Calculated properties

HSE12 predicts that a v_S^× center (site 6 of 10) in MoNbTa3S10 [No. 160] (supercell of 45 atoms) has a mean density of states in a window of roughly ±0.4 eV centred on E_F of 0.361 states/eV per atom. r²SCAN+D3(BJ)-ATM gives Ga4ZnAs4S [No. 160] an atomic volume of 22 Å^3/atom. DFT (r2SCAN) gives a thin film exposing the (110) face of Ag4Au (around 9 Å thick, {210} surface in the parent cubic setting, substitutional In on the outermost Ag sites) a work function Φ of 4.2 eV. rVV10 gives a 2D sheet of Sn2Se3Te [No. 31] (layer count 1) an enthalpy of formation of -0.1 eV per atom. SevenNet-l3i5 (machine-learned potential) gives an Ag_i^× center in AlAg7 [No. 2] (supercell of 24 atoms, under silver-rich conditions) a defect formation energy of 1.8 eV. SOGGA gives a 2D sheet of W2Se3Te [No. 6] (layer count 1) (remark: doubtful: the gap is so narrow that the bands may be crossed or inverted) a calculated smallest direct gap of 0.240 eV. DFT (r2SCAN) gives an In_Si center in GaMo6Si [No. 200] (substituted fraction x = 1/4) a length of lattice vector a of 4.938 Å, an average distance from the impurity site to the 12 nearest atoms of 2.824 Å and an atomic volume change ΔΩ/Ω_0 of 1.647 %. r²SCAN+D4 gives the (100) surface of GaInAg2Se2Te2 [No. 5] (slab thickness = 15.6 Å) an ionization potential of 5.5 eV. hybrid DFT (HSE06) predicts that Se substituting for Te (site 1 of 2) in Sn5Te6 [C2/m] (1 in 18) has a substitutional energy of -0.2 eV. hybrid DFT (HSE06) predicts that Ta5MoMn2Ga4C4 [P3m1] (middle pair) has a mean density of states in a window of roughly ±0.4 eV centred on E_F of 0.300 states/eV per atom, a spin polarisation near the Fermi level of -18.72 %, a net μ_spin per cell of 11.27 Bohr magnetons and a maximum local spin moment of 2.977 Bohr magnetons. hybrid DFT (HSE06) gives the (11-20) surface of LuNaSe2 [No. 166] (slab thickness = 10.0 Å) an ionization potential of 5.2 eV. hybrid DFT (HSE06) predicts that a Si_i^× center in Pt4CaSi2 [No. 136] (supercell size: 28 atoms, reference: pure elements) (remark: doubtful: it includes the strain energy of another functional's geometry) has a defect formation energy of 1.5 eV. DFT-PBEsol predicts that Al4Sc3YN8 [No. 8] has an enthalpy of formation of -1.5 eV per atom. MACE-MPA-0 (machine-learned potential) predicts that a B_i^× center in PdZr2Ge2 [No. 127] (supercell size: 30 atoms, reference: pure elements) has a defect formation energy of 0.2 eV. SCAN+rVV10 gives H2Al2TeSeO10 [No. 5] (remark: doubtful) a reciprocal of the direction-averaged inverse hole effective mass of 3.275 mₑ. r²SCAN+rVV10 predicts that a Ca_Mg center in Ni2MgO4 [No. 141] (substituted fraction x = 1/4) has a net μ_spin per cell of 8 Bohr magnetons and a maximum local spin moment of 0.896 Bohr magnetons. hybrid DFT (HSE06) gives a Te_Se center in Cd6S5Se [No. 10] (substituted fraction x = 1/4) a calculated widest gap in the density of states around E_F of 0.598 eV and a calculated gap between the highest occupied and lowest unoccupied levels of 0.598 eV. DFT (r2SCAN) predicts that a v_As^× center in Pd7ScAs2 [No. 139] (supercell of 30 atoms) has a mean outward relaxation of the nearest neighbours around the defect of -0.048 Å and a maximum atomic displacement in the host lattice of 0.107 Å. DFT (LDA) predicts that a Zr_Ca center in Pt3IrCa2Si4 [No. 21] (substituted fraction x = 1/6) has a mean density of states in a window of roughly ±0.4 eV centred on E_F of 0.382 states/eV per atom. DFT-PBEsol gives the (001) surface of Hf2IrPd [C2/m] (19.9 Å film) a work function Φ of 4.4 eV. DFT (r2SCAN) gives Al2InScN4 [No. 12] a length of lattice vector a of 10.20 Å, a unit-cell edge length b of 3.061 Å and a unit-cell parameter c of 5.257 Å. r²SCAN+rVV10 predicts that a sheet of WMo2O8 [P-3m1] (1 layer) has an enthalpy of formation of -2.0 eV per atom. HISS gives the (010) surface of CdK2O2 [No. 60] (slab thickness = 9.2 Å) an EA of 1.7 eV. DFT (r2SCAN) gives Cd substituting for Pd in PdNi6 [I4/mmm] (1 in 5) a substitutional energy of 0.1 eV.